DFT results

Q: What does HSE give for Al6PtBa (No. 123)?
A: The DOS near E_F (about ±0.2 eV) is 0.279 states/eV per atom.

Q: What does r²SCAN give for InMoZr2 (No. 123)?
A: The DOS near E_F (about ±0.2 eV) is 0.549 states/eV per atom, the average v_F is 4.150 10⁵ m/s, the direction-averaged Drude plasma frequency is 3.890 eV, the ω_p (basal plane) is 4.157 eV, the c-axis Drude plasma frequency is 3.292 eV and the directionally averaged resistivity–mean free path product is 16.03 10⁻¹⁶ Ω m².

Q: What does LDA (VWN) give for IrWTa2 (No. 225) (remark: doubtful)?
A: The DOS near E_F (about ±0.2 eV) is 0.713 states/eV per atom and the average v_F is 4.200 10⁵ m/s.

Q: What does LDA give for anti-rutile dititanium nitride (biaxial ε_∥ = -1%, (110) plane)?
A: The DOS near E_F (about ±0.2 eV) is 0.472 states/eV per atom, the E_strain is 4.206 meV atom⁻¹ and the ⟨σ_∥⟩ (tension positive) is -5.645 GPa.

Q: What does optB88-vdW give for Zn2SrP (No. 119) (with the lattice vectors of SrAu2P)?
A: The DOS near E_F (about ±0.2 eV) is 0.391 states/eV per atom and the average v_F is 5.378 10⁵ m/s.

Task: estimate the rVV10 result for ordered NiTe0.25S0.75 (No. 6) (with the lattice vectors of Be4TeS3).
Answer: DOS near E_F (about ±0.2 eV) 0.822 states/eV per atom

Task: estimate the r2SCAN+rVV10 result for NiAs-type titanium monoselenide (No. 194) (biaxial ε_∥ = +1%, (11-20) plane).
Answer: DOS near E_F (about ±0.2 eV) 0.568 states/eV per atom, E_strain 2.073 meV atom⁻¹ and ⟨σ_∥⟩ (tension positive) 2.202 GPa

Task: estimate the HSE result for C40 vanadium disilicide (under uniaxial strain of +2.4% in the [11-20] direction).
Answer: DOS near E_F (about ±0.2 eV) 0.365 states/eV per atom, E_strain 8.378 meV atom⁻¹ and uniaxial stress (+ tensile, − compressive) 8.833 GPa